## trigonal ordered Ta₀.₅Nb₀.₅N (space group P3m1, no. 156)
GGA-PBE results
cell volume per atom: 13.2 Å3/atom

## InGa4P5 (space group I-4)
r²SCAN results
enthalpy of formation: -0.48 eV/atom

## monoclinic Ca₂FeO₆Sb (space group P2₁/m, no. 11), +1.5% biaxial strain in the (100) plane
GGA-PBE results
remark: not the ground state
cell volume per atom: 12.3 Å3/atom

## orthorhombic AgGaMg₂Se₄ (space group Pmn2₁, no. 31), +3.6% biaxial strain in the (010) plane, other dimensions held
LDA results
strain energy: 23.75 meV per atom
half-trace of the in-plane stress tensor (compression negative): 3.896 GPa

## hexagonal AlBiO₆Sc₂ (space group P6̄m2, no. 187)
r²SCAN results
enthalpy of formation: -2.79 eV/atom

## monoclinic Cu₂GaO₄Sc (space group P2/m, no. 10)
MACE-MPA-0 (machine-learned potential) results
cell volume per atom: 12.3 Å3/atom

## orthorhombic O₃PbZr
HSE06@PBE results
calculated minimum direct energy gap: 3.839 eV

## orthorhombic BiCa₂NbO₆ (space group Pmm2, no. 25)
GGA-PBE results
remark: doubtful
effective mass of electrons: 2.31 m_e

## CoPt3Ni4Si8 (space group Cm), -1.5% uniaxial strain along [001]
GGA-PBEsol results
lattice constant a: 10.53 Å
cell length b: 6.890 Å
unit-cell edge length c: 5.677 Å
ρ_calc: 8.899 g/cm^3
average nearest-neighbour interatomic distance: 2.298 Å
min. Pt–1NN distance: 2.400 Å

## trigonal Be₂MgP₂ (space group P3̄m1, no. 164)
CHGNet 0.3.0 (machine-learned potential) results
Hill shear modulus: 17.70 GPa
VRH-averaged elastic modulus E: 38.94 GPa
elastic modulus C11: 62.57 GPa
elastic modulus C12: -11.11 GPa
elastic modulus C13: -7.28 GPa
elastic modulus C33: 73.20 GPa

## tetragonal MnSi₂ (space group I4/mmm, no. 139)
LDA results
lowest zone-centre optic mode frequency (negative when imaginary): 281.9 cm-1

## LiO4Br, sheet
PBE0@PBE results
calculated minimum direct energy gap: 6.760 eV

## trigonal ordered CdS₀.₂₅Se₀.₂₅Te₀.₅ (space group P3m1, no. 156), +0.75% biaxial strain in the (0001) plane
Stillinger-Weber (force field) results
cell volume per atom: 30.2 Å3/atom

## CoCdSb2S2 (space group Pm), -1% biaxial strain in the (001) plane
LDA results
lattice constant a: 5.110 Å
cell length b: 3.682 Å
unit-cell edge length c: 6.256 Å
ρ_calc: 6.759 g/cm^3
average nearest-neighbour interatomic distance: 2.387 Å
min. Cd–1NN distance: 2.556 Å

## rhombohedral ordered Ti₀.₈Zr₀.₂N (space group R3̄m, no. 166), at 6 GPa
SCAN results
density of states within about 0.2 eV of the Fermi energy: 0.384 states/eV per atom

## LiInS2 (space group P3m1)
GGA-PBEsol results
elastic modulus C13: 19.94 GPa
elastic modulus C33: 49.70 GPa
elastic modulus C44: 10.16 GPa
Poisson's ratio (Hill): 0.327
polycrystalline longitudinal sound velocity: 4.025 km/s
transverse wave speed cT in a polycrystalline solid: 2.041 km/s

## monoclinic FeRu (space group Cm, no. 8), +0.5% biaxial strain in the (001) plane
MACE-MPA-0 (machine-learned potential) results
cell volume per atom: 12.8 Å3/atom

## rhombohedral B₂CoGeO₆ (space group R3̄, no. 148)
PBE+U results
highest spin magnetic moment among all atomic sites: 2.760 Bohr magnetons

## O₃PbTi, nanosheet
r²SCAN+rVV10 results
remark: doubtful
ionization potential (IP): 5.12 eV

## trigonal C₂GeTi (space group P3m1, no. 156)
GGA-PBEsol results
ρ_calc: 4.803 g/cm^3
average nearest-neighbour interatomic distance: 1.999 Å
lattice constant a: 3.316 Å
unit-cell edge length c: 5.247 Å
average Ge-site bond length (4 nearest neighbors): 2.002 Å

## tetragonal Li₂S₇SrTa₂ (space group I4/mmm, no. 139)
LDA results
calculated band gap: 0.00 eV

## cubic AlGaO₃ (space group Pm3̄m, no. 221)
GGA-PBEsol results
bulk modulus B: 184 GPa

## MgCdZn2Se4 (space group Cm)
GGA-PBEsol results
ρ_calc: 4.889 g/cm^3
average nearest-neighbour interatomic distance: 2.485 Å
lattice constant a: 15.17 Å
cell length b: 4.111 Å
unit-cell edge length c: 7.157 Å
interaxial angle β in the conventional cell: 117.4 degrees

## ScGaN2 (space group R-3m), on the lattice of ScAlN2
SevenNet-0 (machine-learned potential) results
elastic modulus C44: 114.6 GPa

## WNbTe4 (space group P21/m)
LAK results
remark: doubtful: it includes the strain energy of another functional's geometry
enthalpy of formation: -0.13 eV/atom

## Ba3AlPO7 (space group P63mc)
SevenNet-0 (machine-learned potential) results
lowest zone-centre optic mode frequency (negative when imaginary): -63.75 cm-1

## rhombohedral Al₃O₆Ti (space group R3, no. 146)
GGA-PBEsol results
ρ_calc: 4.120 g/cm^3
average nearest-neighbour interatomic distance: 1.880 Å
lattice constant a: 4.872 Å
unit-cell edge length c: 13.22 Å
average Ti-site bond length (6 nearest neighbors): 2.040 Å

## orthorhombic GeNi₂ (space group Pnma, no. 62)
r²SCAN results
remark: doubtful: it includes the strain energy of another functional's geometry
enthalpy of formation: -0.27 eV/atom
experiment: formation enthalpy = -110.1 kJ/mol

## 15R-CSi, +1% biaxial strain in the (0001) plane
r²SCAN results
effective mass of electrons: 0.35 m_e
experiment: unstrained CSi (15R, R3m): electron mass = 1 m_e

## MoSe2, sheet, -3% biaxial strain in its plane
GFN1-xTB (tight binding) results
remark: without LO-TO splitting
highest Γ-point phonon frequency: 312 cm-1

## trigonal ordered SnS₀.₇₅Se₀.₂₅Te (space group P3m1, no. 156), +5.4% shear strain between [11-20] and [1-100]
PBE+D3(BJ) results
average nearest-neighbour interatomic distance: 2.748 Å
min. Te–1NN distance: 2.923 Å
distance from tellurium to the furthest atom in its first coordination sphere: 2.947 Å

## tetragonal Bi₂In₅P₃ (space group I4̄m2, no. 119)
SevenNet-0 (machine-learned potential) results
remark: doubtful: it relaxed to a cell whose proportions differ from the given one's by over 8%
elastic modulus C44: 12.77 GPa
Poisson's ratio (Hill): 0.369
polycrystalline longitudinal sound velocity: 3.154 km/s
transverse wave speed cT in a polycrystalline solid: 1.436 km/s
Debye temperature (elastic): 152.5 K